DFT results

HSE06 + spin-orbit coupling gives free carriers (electrons) in Ag₅AuF₆ (C2/m, No. 12) a thermopower S with 1e+18 carriers/cm³ at 300 K of -517 uV/K, a thermopower S with 1e+19 carriers/cm³ at 300 K of -320 uV/K, a thermopower S with 1e+20 carriers/cm³ at 300 K of -140 uV/K and a thermopower S with 1e+21 carriers/cm³ at 300 K of -32 uV/K.
r2SCAN + spin-orbit coupling gives free carriers (electrons) in Ag₂CdSiSe₄ (I4̄2m, No. 121) (remark: The undoped crystal's own electrons and holes change the coefficient by 10 μV/K or more up to 10¹⁸ per cm³ at 900 K, and the second set's often at heavier doping and lower temperature too. Those values hang on the gap, and on giving electrons and holes the same relaxation time. r2SCAN usually makes a gap too narrow. HSE06 gives these bands a gap of 1.40 eV) a thermopower S with 1e+18 carriers/cm³ at 300 K of -233 uV/K, a thermopower S with 1e+19 carriers/cm³ at 300 K of -83 uV/K and a thermopower S with 1e+20 carriers/cm³ at 300 K of -24 uV/K.
HSE06 + spin-orbit coupling gives p-type conduction in K₂SrBe₂F₈ (R3̄m, No. 166) (remark: The holes are so heavy that they may hop rather than move in bands, which the calculation assumes) a thermopower S with 1e+18 carriers/cm³ at 300 K of 805 uV/K, a thermopower S with 1e+19 carriers/cm³ at 300 K of 607 uV/K, a thermopower S with 1e+20 carriers/cm³ at 300 K of 409 uV/K and a thermopower S with 1e+21 carriers/cm³ at 300 K of 218 uV/K.
HSE06 + spin-orbit coupling predicts that free carriers (electrons) in ZnIr₂Se₄ (Fd3̄m, No. 227) has a thermopower S with 1e+18 carriers/cm³ at 300 K of -508 uV/K, a thermopower S with 1e+19 carriers/cm³ at 300 K of -312 uV/K, a thermopower S with 1e+20 carriers/cm³ at 300 K of -140 uV/K and a thermopower S with 1e+21 carriers/cm³ at 300 K of -55 uV/K.
HSE06 + spin-orbit coupling predicts that electrons in C8H8CaO8 (P-1) has a thermopower S with 1e+18 carriers/cm³ at 300 K of -568 uV/K, a thermopower S with 1e+19 carriers/cm³ at 300 K of -371 uV/K, a thermopower S with 1e+20 carriers/cm³ at 300 K of -186 uV/K and a thermopower S with 1e+21 carriers/cm³ at 300 K of -60 uV/K.
HSE06 + spin-orbit coupling predicts that free carriers (electrons) in SrCaHf₂O₆ (Imm2, No. 44) has a thermopower S with 1e+18 carriers/cm³ at 300 K of -452 uV/K, a thermopower S with 1e+19 carriers/cm³ at 300 K of -258 uV/K, a thermopower S with 1e+20 carriers/cm³ at 300 K of -96 uV/K and a thermopower S with 1e+21 carriers/cm³ at 300 K of -31 uV/K.
r2SCAN + spin-orbit coupling gives free carriers (electrons) in hexagonal cadmium monosulfide a thermopower S with 1e+18 carriers/cm³ at 300 K of -263 uV/K, a thermopower S with 1e+19 carriers/cm³ at 300 K of -100 uV/K and a thermopower S with 1e+20 carriers/cm³ at 300 K of -27 uV/K.
HSE06 + spin-orbit coupling predicts that p-type conduction in NaZn(CO₃)(OH) (Pc, No. 7) has a thermopower S with 1e+18 carriers/cm³ at 300 K of 709 uV/K, a thermopower S with 1e+19 carriers/cm³ at 300 K of 511 uV/K, a thermopower S with 1e+20 carriers/cm³ at 300 K of 316 uV/K and a thermopower S with 1e+21 carriers/cm³ at 300 K of 146 uV/K.